A freestanding NW (wire axis ∥ [111], D = 1.32 nm) of cobalt monosilicide (CoSi) [P2<sub>1</sub>3, #198] (98 atoms/cell, cell formula Co<sub>49</sub>Si<sub>49</sub>) was studied in RPBE on rescaled r2SCAN geometries, where its largest atomic magnetic moment equals 1.21 μB, its lowest atomic magnetic moment (negative if opposed to the largest) equals -0.18 μB and its net sum of the atomic magnetic moments (per 98-atom cell) equals 15.08 μB. Within rev-vdW-DF2 on r2SCAN+rVV10 geometries, the reaction C=C + HBr → C(Br)-CH of one molecule with one C=C bond in a-C:H with a hydrogen content of 36 at.% (simulation cell C<sub>96</sub>H<sub>54</sub>) (at one 1.34 Å bond picked as typical, with the attacked C bonded to 1 H and 2 C, and the double bond's other C to 3 C at angles of 114° and 123° to the bond) (remark: the same calculation in r2SCAN+rVV10 missed its lab check on reaction energies; the glass is a bond-switching model) is found to have a reaction energy (from the free gas and the empty glass, negative if favourable) of 1.34 eV. Within r2SCAN meta-GGA, Hf solute at a Σ17 [001](410) symmetric tilt GB in fcc Cu (Cu substitutional site, 1.5 Å off the boundary plane, 1 solute/0.79 nm²) (remark: this method missed its lab check) is found to have a segregation energy from a substitutional site in bulk Cu (negative if bound) of -0.29 eV. Within rev-vdW-DF2, the reaction CH3CH(CH3)OH* → CH3C(CH3)OH* + H* on Ru(0001) precovered with 11.8 F per nm² (1.02 nm² cell) (remark: this method missed its lab check on clean surfaces' barriers; the barrier may be too high, as the path starts above the reactants' lowest state; the barrier may be too low, as DFT didn't follow the whole path) is found to have an activation barrier from the adsorbed reactant of 1.35 eV. diffusion of the pair of substitutional P and a vacancy on Si sites along the coincidence interface of C54 TiSi2(001) with Si-terminated 3C-SiC(111) (3 surface cells matched to 7, twisted by 10.7°, SiC under 1.6% and 1% strain, shortest axis taken as a and longest as c) was studied in RPBE (remark: the same calculation in r2SCAN missed its lab check; an idealized interface), where its migration barrier (along [110]) equals 1.79 eV, its migration barrier (in the plane, perpendicular to [110]) equals 1.79 eV, its migration barrier in the easiest direction minus the bulk's equals 1.18 eV and its migration barrier in the easiest direction minus the bulk's, plus the segregation energy equals -0.79 eV. Within r2SCAN on r2SCAN+rVV10 geometries, 2H-MoSe<sub>2</sub> (P63/mmc) with a substitutional P_Se density of 5.0×10²⁰ cm⁻³ (1.56% of the Se sublattice) (non-SOC calculation, bulk layered phase, ordered array of charge-neutral dopants, undoped lattice constants from r2SCAN+rVV10) (remark: not checked against measurements) is found to have a shift on doping of the lowest level into which the valence band edge splits (minority spin) of -0.496 eV, a spectral weight of the lowest level into which the valence band edge splits (minority spin) of 9 %, a shift on doping of the second-lowest level into which the valence band edge splits (minority spin) of 0.091 eV and a spectral weight of the second-lowest level into which the valence band edge splits (minority spin) of 90 %. Within r2SCAN ΔSCF on r2SCAN+rVV10 geometries, a Zn atom (in C2H5Zn; bonded to C, and to P of the surface) of the adsorbed product of the step ZnEt2 → ZnEt* + Et* on bare InP(110) (coverage 0.68 per nm²) (remark: its lab check passed, but had no case like this; its calibration, in a metal, may not carry over; the product may have lower forms) is found to have a core-level Zn 2p3/2 binding energy (from the vacuum level of the adsorbate-free surface, calibrated to one measured line) of 1027.53 eV. Vanadium diffusion via vacancies in zirconium disilicide (ZrSi<sub>2</sub>) [Cmcm, #63] (substitutional on the Zr site, bound to V_Zr, lattice parameters c < a < b) was studied in PBEsol on r2SCAN geometries (remark: the same calculation in r2SCAN missed its lab check; an upper bound), where its activation energy of diffusion at a fixed vacancy concentration equals 4.49 eV. Within RPBE//rev-vdW-DF2, the reaction Ni(CH2CHCH2)* → Ni* + CH2CHCH2* on Si-terminated NiSi2(111) precovered with 15.6 Ni per nm² (1.15 nm² surface supercell) (remark: this method puts whole depositions too far uphill) is found to have a reaction energy (each species adsorbed separately) of 0.74 eV. An O atom (neighbours Zn at 1.99 Å (which has 4 O), In at 2.11 Å (6 O), In at 2.12 Å (5 O); 3.23 Å from the defect) at an O vacancy (charge 0; the missing O was bonded to 3 In and 1 Zn; nearest metals In at 2.0 Å, In at 2.2 Å, In at 2.5 Å, Zn at 3.3 Å and In at 3.5 Å) in amorphous In-Zn oxide (In:Zn = 5:1) was studied in LAK ΔSCF on r2SCAN geometries (remark: not checked against measurements; a learned potential made the glass; it may ionize in a larger cell), where its core-level O 1s binding-energy shift (relative to its element's mean in the defect-free film) equals -0.09 eV. Within RPBE//r2SCAN+rVV10, the reaction O(surface) + 1/2 S2(g) → S(surface) + 1/2 O2(g) on S-substituted monoclinic WO<sub>3</sub>(001) (1.8 O/nm² replaced, initially bare surface) (surface unit cell of 1.08 nm²) (remark: not checked against measurements) is found to have a mean reaction energy (from zero up to this coverage) of 1.80 eV. O on N's site next to interstitial H in wurtzite GaN [P63mc] (net spin 0 μB at charge +2 and 1 μB at charge +1, in a metastable form at charge +2) was studied in HSE06 + one-dimensional multiphonon theory (remark: one charge is never the lowest (negative U); the pair isn't bound at some charges; from an extrapolated curve; such values missed their lab check badly, and real capture can be far faster), where its direct multiphonon capture cross-section at 150 K (electron capture at charge +2) equals 5.3e-14 cm². an OH adlayer on Al-terminated tetragonal D0₂₃ ZrAl<sub>3</sub>(110) (1.47 nm² surface supercell) was studied in r2SCAN+rVV10//rev-vdW-DF2 (remark: not checked against measurements; the surface itself rearranges; at best metastable in rev-vdW-DF2; may be far too high, as forms that rebuild the surface were set aside), where its mean formation energy per adsorbate (19.0 per nm², against H2O(g) and H2(g)) equals -1.37 eV. Within r2SCAN meta-GGA, an O atom (bonded to 2 In and 1 Zn; 3.38 Å from the defect) at an O vacancy holding one H (charge -1; as H on metal; the missing O was bonded to 1 In, 1 Ga and 1 Zn; nearest metals Zn at 1.7 Å, In at 1.9 Å, Ga at 2.3 Å, Ga at 2.6 Å and Ga at 3.1 Å) in amorphous-phase InGaZnO<sub>4</sub> (remark: not checked against measurements; a learned potential made the glass; it may ionize in a larger cell; metals trap two of the electrons, and in HSE06 such forms are almost never as stable as charge +1; without the cell's charged background, about 0.2 eV higher per unit of positive charge; with the core hole its sign may differ) is found to have an initial-state O 1s binding-energy shift (relative to its element's mean in the defect-free film) of -0.41 eV and an initial-state O 1s binding-energy shift (relative to the same atom without the defect) of -0.13 eV. Within optB88-vdW//rev-vdW-DF2, the reaction AlH(N(CH3)2)2* → Al(N(CH3)2)2* + H* on Al/Cu-terminated θ-CuAl2(101) (remark: the same calculation in rev-vdW-DF2 missed its lab check) is found to have an activation barrier from the adsorbed reactant of 0.70 eV and an energy of the transition state relative to the gas-phase reactant of -1.71 eV. Within r2SCAN-D4//ωB97X-D3(BJ), the gas-phase protolysis GeHI3 + HI → GeI4 + H2 (remark: the same calculation in ωB97M-V missed its lab check on activation energies) is found to have an activation enthalpy at 298 K (from separated reactants, singlet path) of 153.5 kJ/mol. Ar<sub>i</sub> in ordered Ga<sub>0.75</sub>Al<sub>0.25</sub>P [P-43m, #215] (alloy with ordered site occupancies, growth conditions best suited to forming the defect, μ_Ar − μ_Ar(elemental) = 0 eV) was studied in r2SCAN with HSE06 band edges (remark: a lower state may be missing; not checked against measurements), where its formation energy with Fermi level at valence band top (charge +2) equals 4.53 eV, its formation energy with Fermi level at valence band top (charge +1) equals 5.43 eV, its formation energy with Fermi level at valence band top (charge 0) equals 5.78 eV and its formation energy with Fermi level in mid gap equals 5.78 eV. Ir(C<sub>2</sub>H<sub>4</sub>)<sub>2</sub>(acac)* on Ir(211) with 7.7 pre-adsorbed CO* per nm² (1.82 nm² cell, acac: acetylacetonate) was studied in RPBE//rev-vdW-DF2 (remark: the same calculation in rev-vdW-DF2 missed its lab check on clean surfaces), where its adsorption energy (negative if bound) equals 2.95 eV. Pd on Zn's site in wurtzite ZnO [P63mc] (charge 0, spin 1, about Cs symmetry, nucleus: Zn with 4 O at 1.97 to 1.98 Å, 3.2 Å from the atom with the most spin) was studied in r2SCAN on HSE06 geometries (remark: the isotropic part lacks core polarization), where its isotropic ⁶⁷Zn hyperfine coupling a equals -2.54 MHz and its axial ⁶⁷Zn hyperfine coupling b (A∥ = a + 2b) equals -0.24 MHz. Within r2SCAN+rVV10, a slab model of the orthorhombic Pca21 Hf<sub>0.5</sub>Zr<sub>0.5</sub>O<sub>2</sub> (100) surface (free-standing, 6 cation layers) (polar direction c, Hf and Zr on alternate planes, 1×2 cell, adsorbate-free, 2 Y on the Hf sublattice with 1 O vacancy per 51 Å² cell, dopants in the innermost layers) (remark: not checked against measurements; the doped film is only metastable) is found to have a mean change on doping in the bond vectors of cation layer 1 (counted from the face with the higher vacuum level before doping) of 0.36 Å, a mean change on doping in the bond vectors of cation layer 2 (counted from the face with the higher vacuum level before doping) of 0.42 Å, a mean change on doping in the bond vectors of cation layer 3 (counted from the face with the higher vacuum level before doping) of 0.37 Å, a mean change on doping in the bond vectors of cation layer 4 (counted from the face with the higher vacuum level before doping) of 0.11 Å, a mean change on doping in the bond vectors of cation layer 5 (counted from the face with the higher vacuum level before doping) of 0.03 Å and a mean change on doping in the bond vectors of cation layer 6 (counted from the face with the higher vacuum level before doping) of 0.01 Å. Within HSE06 hybrid DFT, F<sub>O</sub> in cubic yttrium sesquioxide [Ia-3, #206] (total magnetic moment 1 μB for q = 0 and 0 μB for q = -1, metastable configuration at q = 0) (remark: it has rearranged away from the named sites; such energies were too low in their lab check) is found to have a vertical emission energy if radiative (electron capture at charge 0) of 0.17 eV and a vertical photoionization energy (electron release from charge -1) of 1.81 eV. Ti<sub>Hf</sub> in ordered Hf<sub>0.5</sub>Zr<sub>0.5</sub>O<sub>2</sub> [Pc, #7] (spin-polarized, total moment 2 μB at charge state +2 and 1 μB at charge state +1) was studied in r2SCAN meta-GGA (remark: the same atoms are lower as another defect; one charge would lose its carrier to a band), where its mass-weighted displacement ΔQ between the charge states (+2/+1) equals 2.32 amu^½ Å and its largest displacement of an atom between the charge states (+2/+1) equals 0.15 Å. An ordered monolayer of the alkyne C14H26 (R-C≡CH → RCC* + ½ H2, R = dodecyl) on pristine (111) facet of Rh (grafting density 4.6 molecules/nm², 2 per simulation cell) was studied in r2SCAN+rVV10 on rev-vdW-DF2 geometries (remark: not checked against measurements), where its reaction energy per molecule (from the uncoated surface and the gas, negative if favourable) equals -3.19 eV and its work function of the uncoated surface equals 5.25 eV. the reaction Ru(acac)2(CO)2* → Ru(acac)(CO)2* + acac* on Al-terminated RuAl(100) (acac: acetylacetonate) was studied in RPBE//rev-vdW-DF2 (remark: the barrier may be far too high, as the path may not begin at the reactant's lowest pose), where its activation barrier from the adsorbed reactant equals 0.94 eV. gaseous IrMe2 (name: dimethyliridium) was studied in G0W0@ωB97X-D3(BJ)//ωB97X-D3(BJ) (remark: not checked against measurements), where its binding energy of occupied level 1 (counted from the highest, with levels of like energy grouped) equals 7.9 eV, its binding energy of occupied level 2 (counted from the highest, with levels of like energy grouped) equals 8.2 eV, its binding energy of occupied level 3 (counted from the highest, with levels of like energy grouped) equals 8.5 eV, its binding energy of occupied level 4 (counted from the highest, with levels of like energy grouped) equals 8.7 eV, its binding energy of occupied level 5 (counted from the highest, with levels of like energy grouped) equals 9.2 eV and its binding energy of occupied level 6 (counted from the highest, with levels of like energy grouped) equals 11.3 eV. Pt substitutional at the S site of freestanding single-layer 1T-HfS<sub>2</sub> was studied in dielectric-dependent range-separated hybrid r2SCAN, where its most stable charge with Fermi level in mid gap equals 0.00 e, its highest stable charge equals 2 e and its lowest stable charge equals 0.00 e. Within r2SCAN meta-GGA, interstitial O near the interfaces of the HfO<sub>2</sub>/SiO<sub>2</sub> stack on Si(110) (0.4 Å into Si from interface 1, upper Si(110)/SiO<sub>2</sub> interface, 2 Si bonds at q = 0, 2 Si bonds at q = -2) (remark: one site in one model; shallow levels aren't counted) is found to have a stable charge across the gap of Si of 0.00 e. Within r2SCAN+rVV10, the band of the antisymmetric C-H stretch of CH3 bonded to C (4 modes per cell) at the reacting site after the step Si-H* + Hf(MeCp)2Me(OMe) → Si-Hf(MeCp)2(OMe)* + CH4 on Si(100)-(2×1), with one H on each dimer atom (1.2 nm² cell) (remark: the product may have lower forms) is found to have a mean length of the stretching bonds of 1.093 Å and a Cartesian force constant between the bond's two atoms (along the bond) of 29.9 eV/Å². gaseous HfOI2 (name: diiodooxohafnium) was studied in binary-encounter-Bethe (BEB) theory on G0W0 levels//ωB97X-D3(BJ) (remark: not checked against measurements), where its electron-impact ionization rate coefficient (Maxwellian electrons, kT = 2 eV) equals 6.8e-16 m³/s, its electron-impact ionization rate coefficient (Maxwellian electrons, kT = 3 eV) equals 5.3e-15 m³/s, its electron-impact ionization rate coefficient (Maxwellian electrons, kT = 5 eV) equals 3.1e-14 m³/s and its electron-impact ionization rate coefficient (Maxwellian electrons, kT = 10 eV) equals 1.4e-13 m³/s. Within BEEF-vdW on rev-vdW-DF2 geometries, an ordered monolayer of the amine C12H27N (R-NH2 → RNH2*, R = dodecyl) on clean (100) facet of TiC (grafting density 3.57 molecules/nm², 1 per simulation cell) (remark: this kind of calculation missed its lab check; such changes were mostly too negative) is found to have a change in work function on coating of -1.96 eV. Within PBEsol on rescaled r2SCAN geometries, an additional O atom in a-Ni<sub>60</sub>Nb<sub>40</sub> (not ZPE-corrected, mean across cells) (remark: not checked against measurements; a most stable site has a host atom moved to another place, and a lower one may have been missed; a learned potential made the glass) is found to have a solution energy at the most stable site (per atom, from triplet O2 gas) of -3.56 eV. Ba<sub>Al</sub> in ordered Ga<sub>0.125</sub>Al<sub>0.875</sub>N [Cm, #8] (atomically ordered alloy, substitution at the 2a Wyckoff site, 4 neighbouring N atoms, average site–N distance 1.90 Å) was studied in DD-RSH-CAM (remark: a lower state may be missing; this method missed its lab check), where its transition level above valence band (+3/+2) equals 0.49 eV, its transition level below conduction band (+3/+2) equals 5.50 eV, its transition level above valence band (+2/+1) equals 1.14 eV, its transition level below conduction band (+2/+1) equals 4.85 eV, its transition level above valence band (+1/0) equals 1.38 eV and its transition level below conduction band (+1/0) equals 4.61 eV.